Simulation summary

r²SCAN gives Rh6IrPd in P4/mmm, tetragonal an electric field gradient Vzz at Ir of -2.28 ×10²¹ V/m², a ηQ(Ir) of 0.00, an Ir NQCC (absolute value) of 45.0 MHz and a highest NQR transition frequency for Ir of 22.5 MHz.

r2SCAN+rVV10 with HSE06 band edges gives Hf5Ge3(10-10) on top of Pb2ZrTiO6(100) [perovskite (110)] (remark: this method failed a lab check: a barrier's change between two metals on one substrate) a Schottky barrier to the conduction band of 0.28 eV.